Computed values

Bi1 Ga1 S3 (Ama2) | G₀W₀@r2SCAN (with r2SCAN's spin-orbit coupling added) | calculated direct bandgap E<sub>g</sub>,dir (G0W0 with SOC) 2.39 eV | lowest direct bandgap relative to the fundamental bandgap (one-shot GW with spin-orbit interaction) 0.14 eV
Ge1 Sb4 Se7 (P-3m1) | G₀W₀@r2SCAN (with r2SCAN's spin-orbit coupling added) | calculated direct bandgap E<sub>g</sub>,dir (G0W0 with SOC) 0.34 eV | lowest direct bandgap relative to the fundamental bandgap (one-shot GW with spin-orbit interaction) 0.00 eV
Bi3 La1 Te6 (R3m) | G₀W₀@r2SCAN (with r2SCAN's spin-orbit coupling added) | calculated direct bandgap E<sub>g</sub>,dir (G0W0 with SOC) 0.28 eV | lowest direct bandgap relative to the fundamental bandgap (one-shot GW with spin-orbit interaction) 0.00 eV
defect chalcopyrite CdGa<sub>2</sub>Se<sub>4</sub> (I-4) | G₀W₀@r2SCAN (with r2SCAN's spin-orbit coupling added) | calculated direct bandgap E<sub>g</sub>,dir (G0W0 with SOC) 2.63 eV | lowest direct bandgap relative to the fundamental bandgap (one-shot GW with spin-orbit interaction) 0.00 eV
Al1 Si1 Te3 (P-31m) | G₀W₀@r2SCAN (with r2SCAN's spin-orbit coupling added) | calculated direct bandgap E<sub>g</sub>,dir (G0W0 with SOC) 1.77 eV | lowest direct bandgap relative to the fundamental bandgap (one-shot GW with spin-orbit interaction) 0.13 eV
ordered ZnSe<sub>0.2</sub>S<sub>0.8</sub> (I-4) | G₀W₀@r2SCAN (with r2SCAN's spin-orbit coupling added) | calculated direct bandgap E<sub>g</sub>,dir (G0W0 with SOC) 3.47 eV | lowest direct bandgap relative to the fundamental bandgap (one-shot GW with spin-orbit interaction) 0.00 eV
Bi1 Sb3 Se6 (P2<sub>1</sub>/m) | G₀W₀@r2SCAN (with r2SCAN's spin-orbit coupling added) | calculated direct bandgap E<sub>g</sub>,dir (G0W0 with SOC) 1.23 eV | lowest direct bandgap relative to the fundamental bandgap (one-shot GW with spin-orbit interaction) 0.03 eV
In1 S2 Sb1 (P2<sub>1</sub>/m) | G₀W₀@r2SCAN (with r2SCAN's spin-orbit coupling added) | calculated direct bandgap E<sub>g</sub>,dir (G0W0 with SOC) 0.83 eV | lowest direct bandgap relative to the fundamental bandgap (one-shot GW with spin-orbit interaction) 0.05 eV
ordered ZnTe<sub>0.25</sub>Se<sub>0.75</sub> (I-42m) | G₀W₀@r2SCAN (with r2SCAN's spin-orbit coupling added) | calculated direct bandgap E<sub>g</sub>,dir (G0W0 with SOC) 2.37 eV | lowest direct bandgap relative to the fundamental bandgap (one-shot GW with spin-orbit interaction) 0.00 eV
Cs2GeCl6 (Fm-3m) | G₀W₀@r2SCAN (with r2SCAN's spin-orbit coupling added) | calculated direct bandgap E<sub>g</sub>,dir (G0W0 with SOC) 5.00 eV | lowest direct bandgap relative to the fundamental bandgap (one-shot GW with spin-orbit interaction) 0.00 eV
In2Ga4O9 (P-3c1) | G₀W₀@r2SCAN (with r2SCAN's spin-orbit coupling added) | calculated direct bandgap E<sub>g</sub>,dir (G0W0 with SOC) 4.24 eV | lowest direct bandgap relative to the fundamental bandgap (one-shot GW with spin-orbit interaction) 0.09 eV
Ag1 S8 Sc5 (F-43m) | G₀W₀@r2SCAN (with r2SCAN's spin-orbit coupling added) | calculated direct bandgap E<sub>g</sub>,dir (G0W0 with SOC) 2.84 eV | lowest direct bandgap relative to the fundamental bandgap (one-shot GW with spin-orbit interaction) 0.00 eV
Nb1 Se4 Tl3 (I-43m) | G₀W₀@r2SCAN (with r2SCAN's spin-orbit coupling added) | calculated direct bandgap E<sub>g</sub>,dir (G0W0 with SOC) 2.70 eV | lowest direct bandgap relative to the fundamental bandgap (one-shot GW with spin-orbit interaction) 0.02 eV
As1 O4 V1 (Pbcn) | G₀W₀@r2SCAN (with r2SCAN's spin-orbit coupling added) | calculated direct bandgap E<sub>g</sub>,dir (G0W0 with SOC) 4.59 eV | lowest direct bandgap relative to the fundamental bandgap (one-shot GW with spin-orbit interaction) 0.00 eV
Ba3 O1 Sb2 (Pbam) | G₀W₀@r2SCAN (with r2SCAN's spin-orbit coupling added) | calculated direct bandgap E<sub>g</sub>,dir (G0W0 with SOC) 1.32 eV | lowest direct bandgap relative to the fundamental bandgap (one-shot GW with spin-orbit interaction) 0.13 eV
YScSe3 (Cmcm) | G₀W₀@r2SCAN (with r2SCAN's spin-orbit coupling added) | calculated direct bandgap E<sub>g</sub>,dir (G0W0 with SOC) 1.80 eV | lowest direct bandgap relative to the fundamental bandgap (one-shot GW with spin-orbit interaction) 0.50 eV
Ga1 K1 Te2 (I4/mcm) | G₀W₀@r2SCAN (with r2SCAN's spin-orbit coupling added) | calculated direct bandgap E<sub>g</sub>,dir (G0W0 with SOC) 2.11 eV | lowest direct bandgap relative to the fundamental bandgap (one-shot GW with spin-orbit interaction) 0.41 eV
As1 B6 (R-3m) | G₀W₀@r2SCAN (with r2SCAN's spin-orbit coupling added) | calculated direct bandgap E<sub>g</sub>,dir (G0W0 with SOC) 3.77 eV | lowest direct bandgap relative to the fundamental bandgap (one-shot GW with spin-orbit interaction) 0.20 eV
Cd1 Mg1 Te4 Zn2 (I-4) | G₀W₀@r2SCAN (with r2SCAN's spin-orbit coupling added) | calculated direct bandgap E<sub>g</sub>,dir (G0W0 with SOC) 2.42 eV | lowest direct bandgap relative to the fundamental bandgap (one-shot GW with spin-orbit interaction) 0.00 eV
O3 Sn2 (P2<sub>1</sub>/c) | G₀W₀@r2SCAN (with r2SCAN's spin-orbit coupling added) | calculated direct bandgap E<sub>g</sub>,dir (G0W0 with SOC) 3.25 eV | lowest direct bandgap relative to the fundamental bandgap (one-shot GW with spin-orbit interaction) 0.02 eV
alpha-Al2O3 (R-3c) | G₀W₀@r2SCAN | calculated direct bandgap E<sub>g</sub>,dir (G0W0 with SOC) 9.64 eV | lowest direct bandgap relative to the fundamental bandgap (one-shot GW with spin-orbit interaction) 0.00 eV
Au6 Rb3 Se5 Tl1 (P31m) | G₀W₀@r2SCAN (with r2SCAN's spin-orbit coupling added) | calculated direct bandgap E<sub>g</sub>,dir (G0W0 with SOC) 3.33 eV | lowest direct bandgap relative to the fundamental bandgap (one-shot GW with spin-orbit interaction) 0.08 eV
Bi2 O5 S1 (P1) | G₀W₀@r2SCAN (with r2SCAN's spin-orbit coupling added) | calculated direct bandgap E<sub>g</sub>,dir (G0W0 with SOC) 3.91 eV | lowest direct bandgap relative to the fundamental bandgap (one-shot GW with spin-orbit interaction) 0.75 eV
Cd1 S1 (P6<sub>3</sub>mc) | G₀W₀@r2SCAN (with r2SCAN's spin-orbit coupling added) | calculated direct bandgap E<sub>g</sub>,dir (G0W0 with SOC) 2.38 eV | lowest direct bandgap relative to the fundamental bandgap (one-shot GW with spin-orbit interaction) 0.00 eV
Hf1 K4 Se4 (P4<sub>2</sub>/nmc) | G₀W₀@r2SCAN (with r2SCAN's spin-orbit coupling added) | calculated direct bandgap E<sub>g</sub>,dir (G0W0 with SOC) 4.61 eV | lowest direct bandgap relative to the fundamental bandgap (one-shot GW with spin-orbit interaction) 0.00 eV
Mo4 O15 Y2 (P2<sub>1</sub>/c) | G₀W₀@r2SCAN (with r2SCAN's spin-orbit coupling added) | calculated direct bandgap E<sub>g</sub>,dir (G0W0 with SOC) 5.80 eV | lowest direct bandgap relative to the fundamental bandgap (one-shot GW with spin-orbit interaction) 0.05 eV
Ge1 O5 Pb3 (P2<sub>1</sub>) | G₀W₀@r2SCAN (with r2SCAN's spin-orbit coupling added) | calculated direct bandgap E<sub>g</sub>,dir (G0W0 with SOC) 3.79 eV | lowest direct bandgap relative to the fundamental bandgap (one-shot GW with spin-orbit interaction) 0.07 eV
N3 Sr1 W1 (P1) | G₀W₀@r2SCAN (with r2SCAN's spin-orbit coupling added) | calculated direct bandgap E<sub>g</sub>,dir (G0W0 with SOC) 2.24 eV | lowest direct bandgap relative to the fundamental bandgap (one-shot GW with spin-orbit interaction) 0.28 eV
Cd2 P3 Sb1 Sn2 (C2) | G₀W₀@r2SCAN (with r2SCAN's spin-orbit coupling added) | calculated direct bandgap E<sub>g</sub>,dir (G0W0 with SOC) 0.70 eV | lowest direct bandgap relative to the fundamental bandgap (one-shot GW with spin-orbit interaction) 0.00 eV
Be2 Hg1 Se3 (Fdd2) | G₀W₀@r2SCAN (with r2SCAN's spin-orbit coupling added) | calculated direct bandgap E<sub>g</sub>,dir (G0W0 with SOC) 2.79 eV | lowest direct bandgap relative to the fundamental bandgap (one-shot GW with spin-orbit interaction) 0.00 eV
N2 S1 Te2 Y4 (C2/m) | G₀W₀@r2SCAN (with r2SCAN's spin-orbit coupling added) | calculated direct bandgap E<sub>g</sub>,dir (G0W0 with SOC) 2.25 eV | lowest direct bandgap relative to the fundamental bandgap (one-shot GW with spin-orbit interaction) 0.23 eV
Ca2CdS3 (Fdd2) | G₀W₀@r2SCAN (with r2SCAN's spin-orbit coupling added) | calculated direct bandgap E<sub>g</sub>,dir (G0W0 with SOC) 4.30 eV | lowest direct bandgap relative to the fundamental bandgap (one-shot GW with spin-orbit interaction) 0.00 eV